Computed values

crystal; system; functional; WBI(In–P_leaving); IAO charge q(P) of the leaving atom [e]
fourth intermediate in the aqueous oxidation of the In-P bond of In(OH)2(H2O)-PH2 (a cluster model of InP) by H2O2; "3 further explicit waters, etchant at 1 mol/L, multistep oxidation; at this point: with the bond whole and a new group other than water on the metal after the oxidant has split"; ωB97M-V/SMD//B3LYP-D4; 0.58; 0.77